Computed values

Ga4BSb5 (I-4m2) was studied in PBEsol, where its lowest zone-centre optic mode frequency (negative when imaginary) equals 42.19 cm^-1.
Within PBEsol, ScY3Sr2O8 (Pmn2_1) is found to have a bulk modulus of 123 GPa.
Within N12, FeCo4Pd (P2/m) is found to have a density of electronic states g(E) within roughly 0.2 eV on either side of the Fermi level of 1.001 states/eV per atom, an electron spin polarization in an energy window around EF of -73.64 % and a highest spin magnetic moment among all atomic sites of 2.610 μB.
Within HSE03, Cu3AsS4 (I-42m) (+3% uniaxial strain along [100]) is found to have an elastic strain energy of 2.982 meV/atom and a σ_uniaxial (tensile > 0) of 1.757 GPa.